With HSE06, we obtain for FePtNi in No. 107 (remark: doubtful: it relaxed to a cell whose proportions differ from the given one's by over 8%) a total magnetic moment per atom of 1.6 μB/atom. With PBEsol+DMFT, we obtain for ZrNi₂Ag₃ in No. 191 (in the unit cell of ZrNi₂Zn₃) a computed energy band gap of 0.0 eV. With r2SCAN+D3(BJ)-ATM, we obtain for ordered Sr₀.₂₅Ca₀.₇₅O in No. 221 ((001) biaxial strain, ε_∥ = +3%, ε_⊥ = 0) (remark: without LO-TO splitting) an ω_max(Γ) of 408 1/cm. With HSE06, we obtain for Sc₂PdAl₃ in No. 166 (remark: without LO-TO splitting) an ω_max(Γ) of 435 1/cm.